First-principles data

Calculations on an isolated sheet of Ba1 O5 Se2 in C2/c (1 monolayer) with rVV10 yield a formation enthalpy of -1.49 eV per atom.